formula; space group; system; theory; remark; result
Al₅P₂Sb₃; R3m; neutral vacancy on the Sb sublattice (site 1 of 3), 70-atom simulation cell; HSE06; doubtful: the step to a band edge, which was taken from another method's bands, may not hold here; theoretical widest gap near the Fermi level 0.565 eV
Al₂Cu₄TiSc; P4/mmm; -; r2SCAN; -; "lattice constant a 4.301 Å; lattice constant c 6.034 Å"
HgCd₇Se₇Te; P3m1; neutral interstitial H atom, 48-atom supercell, referenced to the pure elements; r2SCAN; doubtful; formation energy 1.87 eV
Sc2Al3Ge2; -; (100) film, about 10 Å thick (on the ordered crystal's own axes), with Ga for the outermost Al; mBEEF; -; density of states within about 0.2 eV of the Fermi level 0.497 states/eV per atom
NbAlCN; P3m1; Cl substituting for C, 1 of 9 replaced; PBEsol; -; density of states within about 0.4 eV of the Fermi level 0.360 states/eV per atom
Ni₅CoRh₄; C2/m; -; r2SCAN+rVV10; doubtful: it includes the strain energy of another functional's geometry; formation energy 0.02 eV per atom
Pd₂PtLa₂(0 0 1) slab; Immm; 12.1 Å slab; r2SCAN; -; work function 2.27 eV
Zn6S2SeTe3; Cm; neutral Se-on-Te antisite (site 2 of 3), 36-atom cell; PBEsol0; -; "theoretical widest gap near the Fermi level 2.277 eV; theoretical gap between filled and empty levels 2.277 eV"
CrLaSe₃(0 1 0) slab; Pnma; 5.9 Å slab; PET-OMat-S (machine-learned potential); -; surface energy 0.72 J/m²
full-Heusler AuBa₂Sb; -; -; TASK; -; theoretical band gap 1.48 eV
SrReF6; Fm-3m; (110) surface, 9.2 Å film; LDA; -; largest spin moment on one atom 2.052 μB
Co₄LaCaAs₄(1 0 1) slab; P4/mmm; 3.7 Å slab; HSE06; -; "density of states within about 0.2 eV of the Fermi level 0.207 states/eV per atom; spin polarisation near the Fermi level 4.49 %; largest spin moment on one atom 1.732 μB"
AuPd₂La; Pmma; Hf substituting for La, 1 of 8 replaced; r2SCAN; -; "lattice constant a 5.435 Å; lattice constant b 4.353 Å; lattice constant c 6.829 Å; mean distance from the doped site to its 13 nearest neighbours 3.173 Å; change in volume per atom -1.941 %"
RuHfSi; Pnma; -; PET-OMAD-S (machine-learned potential); -; bulk modulus 187 GPa
SnGaPb₇; P312; -; LAK; doubtful; energy of mixing from Pb7Sn2 and Pb7Ga2 in the P-31m structure -8.466 meV/atom
MgFr₂F₄(1 0 0) slab; I4/mmm; 4.2 Å slab; HSE06; -; theoretical smallest direct gap 6.661 eV